ZrTe$_2$O$_8$ (space group C2/c)
functional: r2SCAN
enthalpy of formation: -1.66 eV atom⁻¹

Th$_6$MnHg$_2$ (space group P-62m)
functional: r2SCAN
enthalpy of formation: -0.10 eV atom⁻¹

Sc$_2$Hf$_3$N$_4$ (space group P-3m1)
functional: r2SCAN
enthalpy of formation: -1.90 eV atom⁻¹

SrWN$_3$ (space group P2$_1$/c)
functional: r²SCAN+rVV10
enthalpy of formation: -0.69 eV atom⁻¹

LiGeSbTe$_3$ (space group Cm), no spin
functional: r2SCAN
enthalpy of formation: -0.34 eV atom⁻¹

magnesium gallate (space group P4$_1$22)
functional: r2SCAN
enthalpy of formation: -2.39 eV atom⁻¹

LaNi$_2$In$_2$ (space group P4/nmm)
functional: r2SCAN
enthalpy of formation: -0.37 eV atom⁻¹

stannite Cu2HgSiTe4 (space group I-42m)
functional: HSE06
enthalpy of formation: -0.24 eV atom⁻¹

InTa2Se4 (space group Imm2)
functional: r²SCAN+rVV10
enthalpy of formation: -0.83 eV atom⁻¹

Ti$_3$CN$_2$ (space group C2/m)
functional: r2SCAN
enthalpy of formation: -1.66 eV atom⁻¹

Ag$_2$CdSiSeS$_3$ (space group Cm)
functional: r²SCAN+rVV10
enthalpy of formation: -0.51 eV atom⁻¹

MgMn$_2$ (space group P6$_3$/mmc)
functional: r2SCAN
enthalpy of formation: 0.04 eV atom⁻¹